Computed values

formula, case, method, remark, result
CH3OH* dissociation to CH2OH* + H* on CO/Mo(321) with 9.0 CO species/nm², simulation cell of 1.11 nm² in the surface plane, harmonic transition-state theory on RPBE//rev-vdW-DF2, the layer has a lower arrangement that the search missed; the search may have missed a lower arrangement of the layer, log10(kf/s⁻¹) at 200 °C -5.8; log10(kf/s⁻¹) at 300 °C -2.7; log10(kf/s⁻¹) at 400 °C -0.5
surface reaction CCHCC(O)CH2CH2CC_ads → CCCH2CH2CO_ads + CCHC_ads over Ir(100), -, harmonic transition-state theory on r2SCAN+rVV10//rev-vdW-DF2, the same calculation in rev-vdW-DF2 missed its lab check on barriers, log10(kf/s⁻¹) at 200 °C 2.7; log10(kf/s⁻¹) at 300 °C 4.6; log10(kf/s⁻¹) at 400 °C 6.0; log10 of the backward rate constant in site⁻¹ s⁻¹ at 300 °C and unit coverages 5.0
reaction Rh(C2H4)2(Cp)* → Rh(cyclo[CCHCHCHCH])(C2H4)2* + H* on Rh(211), -, harmonic transition-state theory on RPBE//rev-vdW-DF2, "an adsorbate's ring lies on the surface, and has nearly left its metal; the barrier may be far too high, as the path may not begin at the reactant's lowest pose; only an estimate, as no saddle converged", log10(kf/s⁻¹) at 200 °C 8.5; log10(kf/s⁻¹) at 300 °C 9.4; log10(kf/s⁻¹) at 400 °C 10.1; log10 of the backward rate constant in site⁻¹ s⁻¹ at 300 °C and unit coverages -4.8
fragmentation of surface-bound Co(CH2CHCH2)(CO)3 into surface-bound Co(CH2CHCH2)(CO)2 and CO on silicon-terminated CoSi2(111) with 16.1 predeposited silicon atoms per square nanometer, simulation cell of 1.49 nm² in the surface plane, harmonic transition-state theory on optB88-vdW//rev-vdW-DF2, "the same calculation in rev-vdW-DF2 missed its lab check on clean surfaces' barriers; the barrier may be too high, as the path starts above the reactants' lowest state; only an estimate, as no saddle converged; may be too fast, as any rise to the separated fragments isn't counted", log10(kf/s⁻¹) at 200 °C 6.0; log10(kf/s⁻¹) at 300 °C 7.6; log10(kf/s⁻¹) at 400 °C 8.7; log10 of the probability of reaction per surface impingement from the gas at 300 °C -1.9
(CH3)3CNH2(ads) → CH3C(CH2)(CH3)NH2(ads) + H(ads) on Ru(0001) with 1.3 nm⁻² of preadsorbed hexafluoroacetylacetonate, "1.59 nm² cell, hfac: hexafluoroacetylacetonate", harmonic transition-state theory on rev-vdW-DF2, "this method missed its lab check on clean surfaces' barriers; may be too fast, as any rise to the separated fragments isn't counted", log10(kf/s⁻¹) at 200 °C 8.6; log10(kf/s⁻¹) at 300 °C 9.4; log10(kf/s⁻¹) at 400 °C 9.9
elementary step Al(CH3)2ClF* → Al(CH3)2F* + Cl* on D0₂₃-type ZrAl3(110) with Al termination, -, harmonic transition-state theory on RPBE//rev-vdW-DF2, "the barrier may be too low, as DFT didn't follow the whole path", log10(kf/s⁻¹) at 200 °C 5.2; log10(kf/s⁻¹) at 300 °C 6.5; log10(kf/s⁻¹) at 400 °C 7.4; log10 of the backward rate constant in site⁻¹ s⁻¹ at 300 °C and unit coverages 7.8
reaction Ni(tmeda)Cl2* + Al* → Ni(tmeda)Cl* + AlCl* on Al-terminated Ni2Al3(10-11), tmeda: tetramethylethylenediamine, harmonic transition-state theory on rev-vdW-DF2, "this method missed its lab check on barriers; the barrier may be too low, as DFT didn't follow the whole path", "log10 of the forward rate constant in s⁻¹ at 200 °C, per site at unit coverages 7.2; log10 of the forward rate constant in s⁻¹ at 300 °C, per site at unit coverages 8.2; log10 of the forward rate constant in s⁻¹ at 400 °C, per site at unit coverages 8.9; log10 of the backward rate constant in site⁻¹ s⁻¹ at 300 °C and unit coverages 5.2"
reaction Cu(P(CH3)3)(acac)* → Cu(CH3C(O)CHC(CH2)O)(P(CH3)3)* + H* on Al-terminated θ-CuAl2(001) precovered with 15.9 Al per nm², "1.83 nm² cell, acac: acetylacetonate", harmonic transition-state theory on r2SCAN+rVV10//rev-vdW-DF2, "the same calculation in rev-vdW-DF2 missed its lab check on clean surfaces' barriers; an adsorbed state may be short-lived; the surface itself rearranges; may be too fast, as any rise to the separated fragments isn't counted", log10(kf/s⁻¹) at 200 °C 1.3; log10(kf/s⁻¹) at 300 °C 3.4; log10(kf/s⁻¹) at 400 °C 4.9
reaction Pt(MeCp)(CH3)* → Pt(MeCp)* + CH3* on Pt(111), -, harmonic transition-state theory on r2SCAN+rVV10//rev-vdW-DF2, "the same calculation in rev-vdW-DF2 missed its lab check on barriers; an adsorbate's ring lies on the surface, and has nearly left its metal", log10(kf/s⁻¹) at 200 °C 7.0; log10(kf/s⁻¹) at 300 °C 8.0; log10(kf/s⁻¹) at 400 °C 8.7
"TiSi2(111) surface reaction SiH2Cl2* → SiH2Cl* + Cl* (C54 structure, Si-terminated slab, 5.9 at./nm² of preadsorbed I)", simulation cell of 1.36 nm² in the surface plane, harmonic transition-state theory on RPBE//rev-vdW-DF2, "the surface itself rearranges; the layer rearranges into a lower form than its reference; the layer has a lower arrangement that the search missed; counts from the reactant's rearranged layer; the saddle is mainly another motion than the bond's breaking; the reactant is unbound in this method, so this means little", log10(kf/s⁻¹) at 200 °C -9.0; log10(kf/s⁻¹) at 300 °C -5.5; log10(kf/s⁻¹) at 400 °C -3.1